otherwise H-terminated Si(110), band of the Si-Si stretch of SiH3 bonded to Si (mixed with the motion of the slab's own bonds; Si-Si stretch of SiH2 bonded to two Si; one mode per cell) at the reacting site after the step Si2H6(g) → Si2H5* + H* (at two bonded surface atoms (bare Si and bare Si)), in-plane cell area of 1.3 nm²
functional: DFT (PBEsol)
remark: the product may have lower forms
mean length of the stretching bonds: 2.341 Å

amorphous SiO₂ with a surface OH density of 4.1 nm⁻², band of the O-H stretch of hydrogen-bonded OH bonded to Si (the lower in wavenumber of 2 such; one mode per cell) at the reacting site after the step O-H* + SiMe3Cl → O-SiMe3* + HCl, in-plane cell area of 1.5 nm²
functional: rev-vdW-DF2
remark: one small patch, and a learned potential made the glass; the product may have lower forms
mean length of the stretching bonds: 0.992 Å

OH-terminated α-Al₂O₃(0001) with 15.3 bridging OH nm⁻², band of the O-H stretch of OH bonded to two Al (the lower in wavenumber of 2 such; one mode per cell) at the reacting site before the step O-H* + MoCl5 → O-MoCl4* + HCl, in-plane cell area of 1.4 nm²
functional: rev-vdW-DF2
mean length of the stretching bonds: 0.972 Å

amorphous Si3N4 with 4.3 F and 4.3 NH per nm², band of the Si-F stretch of F bonded to Si (the lower in wavenumber of 2 such; 4 modes per cell), in-plane cell area of 1.2 nm²
functional: DFT (PBEsol)
remark: one small patch, and a learned potential made the glass
mean length of the stretching bonds: 1.608 Å

2×1-reconstructed (100) face of germanium with each row consisting of identically oriented OH–Ge–Ge–H dimers, band of the antisymmetric C-H stretch of CH3 bonded to N (the 3rd highest in wavenumber of 3 such; 4 modes per cell) at the reacting site after the step O-H* + Hf(NEtMe)4 → O-Hf(NEtMe)3* + HNEtMe, in-plane cell area of 1.3 nm²
functional: r2SCAN+rVV10
remark: the product may have lower forms
mean length of the stretching bonds: 1.101 Å
Cartesian force constant between the bond's two atoms (along the bond): 27.4 eV/Å²

(001) facet of monoclinic HfO₂ hydroxylated to 7.6 bridging OH sites per nm², band of the O-H stretch of hydrogen-bonded OH bonded to two Hf (the lower in wavenumber of 2 such; one mode per cell) at the reacting site after the step O-H* + SiMe3(NMe2) → O-SiMe3* + HNMe2, in-plane cell area of 1.1 nm²
functional: r2SCAN+rVV10
remark: the product may have lower forms
mean length of the stretching bonds: 0.989 Å
Cartesian force constant between the bond's two atoms (along the bond): 36.9 eV/Å²
hydrogen-bond length from H to O: 1.80 Å

NH₂/H-terminated AlN(10-10) (one NH₂ on each surface Al, one H on each surface N), band of the Al-N stretch of NH2 bonded to Al (mixed with the motion of the slab's own bonds; one mode per cell) at the reacting site after the step N-H* + HfCl4 → N-HfCl3* + HCl, in-plane cell area of 0.9 nm²
functional: DFT (PBEsol)
remark: the product may have lower forms
mean length of the stretching bonds: 1.829 Å

(2×1)-reconstructed Si₀.₅Ge₀.₅(001) surface terminated with hydrogen except at the reaction site, band of the antisymmetric Si-H stretch of SiH3 bonded to Si (4 modes per cell) at the reacting site after the step Si2H6(g) → SiH3* + SiH3* (at the two atoms of one dimer (bare Si and bare Si)), in-plane cell area of 2.5 nm²
functional: DFT (PBEsol)
remark: the product may have lower forms
mean length of the stretching bonds: 1.501 Å